Computed values

| Crystal | Symmetry | System | Theory | Remark | Defect formation energy [eV] |
|---|---|---|---|---|---|
| intermetallic CaLaBi6 | P4/mmm, tetragonal | V_Bi^0 (next to 8 Bi and 4 La), 32-atom supercell, referenced to the pure elements | LDA | doubtful: it includes the strain energy of another functional's geometry | 0.9 |
| intermetallic RhPtGa4 | P4/mmm, tetragonal | V_Rh^0, 48-atom supercell, referenced to the pure elements | MACE-MPA-0 (machine-learned potential) | - | 1.6 |
| Au8In | C2/m | neutral H interstitial, 27-atom cell, In-rich | HSE06 | doubtful: it includes the strain energy of another functional's geometry | 1.1 |
| ZnO | P3m1 | neutral H interstitial, 30-atom cell, O-rich | WC | doubtful: it includes the strain energy of another functional's geometry | 1.3 |
| Ga4Al3P7 (gallium aluminum phosphide) | Imm2, orthorhombic | V_Al^0 (site 2 of 2), 28-atom supercell, referenced to the pure elements | HSE06 | doubtful: it includes the strain energy of another functional's geometry | 5.7 |
| NiKCsC4N4 | C2/c, monoclinic | V_K^0, 44-atom supercell, referenced to the pure elements | r2SCAN | - | 4.8 |
| SrRh2P2 (strontium rhodium phosphide) | I4/mmm, tetragonal | P_i^0, 25-atom supercell, referenced to the pure elements | HSE06 | doubtful: it includes the strain energy of another functional's geometry | 1.1 |
| intermetallic RuCo2PtAl4 | Cmmm, orthorhombic | Al_Ru^0, 32-atom supercell, referenced to the pure elements | r2SCAN | - | 1.4 |
| AlGa3P3Sb | R3m, rhombohedral | V_Sb^0, 32-atom supercell, referenced to the pure elements | rSCAN | doubtful: it includes the strain energy of another functional's geometry | 2.2 |
| Ni4AgIn | F-43m | neutral Ag vacancy, 24-atom cell, from the pure elements | PBEsol | not the ground state; doubtful | 1.2 |
| Ru2GeSi | Fm-3m, cubic | Ge_Ru^0, 32-atom supercell, referenced to the pure elements | r2SCAN+rVV10 | doubtful: it includes the strain energy of another functional's geometry | 4.7 |
| intermetallic WCoNi2 | I-4m2, tetragonal | V_Co^0, 32-atom supercell, referenced to the pure elements | SevenNet-0 (machine-learned potential) | - | 1.8 |